First-principles data

r2SCAN + SOC run on BiAsS₃ (space group Pnma) finished: spin-splitting energy ΔE (VB) = 0.00 meV, k-linear spin-splitting coefficient of the valence band = 0.00 eV Å, spin-orbit-induced spin splitting in the conduction band = 0.00 meV, coefficient α of the linear-in-k spin splitting in the conduction band = 0.00 eV Å
r2SCAN + SOC run on Tl₂O (space group R-3m) finished: spin-splitting energy ΔE (VB) = 0.00 meV, k-linear spin-splitting coefficient of the valence band = 0.00 eV Å, spin-orbit-induced spin splitting in the conduction band = 0.00 meV, coefficient α of the linear-in-k spin splitting in the conduction band = 0.00 eV Å
r2SCAN + SOC run on Cs₅RbF₆ (space group C2/m) finished: spin-splitting energy ΔE (VB) = 0.00 meV, k-linear spin-splitting coefficient of the valence band = 0.00 eV Å, spin-orbit-induced spin splitting in the conduction band = 0.00 meV, coefficient α of the linear-in-k spin splitting in the conduction band = 0.00 eV Å
r2SCAN + SOC run on Rb₄Ac₃BiS₈ (space group R-3m) finished: spin-splitting energy ΔE (VB) = 0.00 meV, k-linear spin-splitting coefficient of the valence band = 0.00 eV Å, spin-orbit-induced spin splitting in the conduction band = 0.00 meV, coefficient α of the linear-in-k spin splitting in the conduction band = 0.00 eV Å
r2SCAN + SOC run on FrLi₃Te₂ (space group C2/m) finished: spin-splitting energy ΔE (VB) = 0.00 meV, k-linear spin-splitting coefficient of the valence band = 0.00 eV Å, spin-orbit-induced spin splitting in the conduction band = 0.00 meV, coefficient α of the linear-in-k spin splitting in the conduction band = 0.00 eV Å
r2SCAN + SOC run on elpasolite Cs2NaScBr6 (space group Fm-3m) finished: spin-splitting energy ΔE (VB) = 0.00 meV, k-linear spin-splitting coefficient of the valence band = 0.00 eV Å, spin-orbit-induced spin splitting in the conduction band = 0.00 meV, coefficient α of the linear-in-k spin splitting in the conduction band = 0.00 eV Å
r2SCAN + SOC run on C19H17BrO2 (space group P21) finished: spin-splitting energy ΔE (VB) = 1 meV, spin-orbit-induced spin splitting in the conduction band = 0.00 meV
r2SCAN + SOC run on Mg2As2O5 (space group P-1) finished: spin-splitting energy ΔE (VB) = 0.00 meV, k-linear spin-splitting coefficient of the valence band = 0.00 eV Å, spin-orbit-induced spin splitting in the conduction band = 0.00 meV, coefficient α of the linear-in-k spin splitting in the conduction band = 0.00 eV Å